Computed values

At the HISS level, AlNi2Pd [P4/mmm, tetragonal] (-1.5% [001] uniaxial strain) (remark: doubtful: it relaxed to a cell whose proportions differ from the given one's by over 8%) shows a magnetic moment of 0.29 μ_B/atom.